First-principles data

Mo(C6H6)2 on an initially clean (110) surface of RuO2, associative (non-dissociative) adsorption at 0.85 nm⁻² / rev-vdW-DF2 (remark: partly dissociated, with a bond stretched by over 18%; at best metastable, as a reacted form is lower in r2SCAN+rVV10) / shortest Mo(adsorbate)-Ru(surface) bond length 2.46 angstrom